First-principles data

amorphous InGaZnO4 of low density (4.75 g/cm³), Zn atom (bonded to 3 O; to 4 O without the defect; 2.28 Å from the defect) at an O vacancy (charge +2; the missing O was bonded to 1 In and 3 Zn; nearest metals In at 2.0 Å, Zn at 2.0 Å, Zn at 2.3 Å, Zn at 3.1 Å and Zn at 3.2 Å) / LAK on r2SCAN geometries (remark: such values missed their lab check; a learned potential made the glass) / quadrupole coupling C_Q of ⁶⁷Zn 44.9 MHz